DFT results

formula & space group & functional & remark & result \\
\hline
DyBi2O4I & P4/mmm & HSE06 & 4f levels left out & theoretical smallest direct band-gap energy Eg,dir 2.67 eV \\
PbBPO5 & P3121 & HSE06 & - & theoretical smallest direct band-gap energy Eg,dir 6.16 eV; theoretical band gap with SOC 5.47 eV; theoretical lowest direct energy gap with spin–orbit effects 5.55 eV \\